First-principles data

* La3O4Br (P4/mmm): TASK direction-averaged hole mass mh (harmonic mean) 1.828 m0
* Cd4 Mg1 Se1 Te4 (I4̄m2, #119): SOGGA direction-averaged hole mass mh (harmonic mean) 0.208 m0